{"compound": "Cd2Pb2SeS3", "space_group": "C2", "system": "keeping the Cd2Hg2SeS3 lattice", "method": "r2SCAN", "theoretical band gap [eV]": 0.82}
{"compound": "PdPtAuCu2", "space_group": "Cm", "method": "r2SCAN", "formation enthalpy [eV/atom]": -0.10}
{"compound": "TiCo2Pt", "space_group": "P4/mmm", "system": "under biaxial strain of -0.75% in the (001) plane", "method": "mBEEF", "remark": "doubtful", "volume per atom [Å^3/atom]": 12.7}
{"compound": "LaPtSb", "space_group": "F-43m", "method": "TASK", "CBM effective mass [m_0]": 0.03}